Simulation summary

Within DFT (r2SCAN), Rb2TiCl4Br2 [I4/m] (using the Rb2ZrCl4Br2 cell parameters) is found to have a lowest optical phonon at the zone centre (negative if imaginary) of 24.62 cm⁻¹.